- cubic MnFeIn4O8 (space group F-43m), +2% equibiaxial strain in (001), other strain components zero: PW91 (remark: not the ground state; doubtful) density of states within about 0.4 eV of the Fermi level 0.228 states/eV per atom, spin polarisation near the Fermi level -89.89 %